First-principles data

## interstitial hydrogen close to the interface of nitridated SiO₂ on the polar faces of 4H-SiC, 4.7 Å into the 4H-SiC from interface 2, the C face, (000-1), of 4H-SiC against nitrided SiO2, bonded to 1 C at charge +1, bonded to 4 Si at charge -1
TASK results
remark: one site in one model; its depth differs with its charge; the same calculation in HSE06 missed its lab check
transition level above valence band of 4H-SiC (+1/-1): 1.50 eV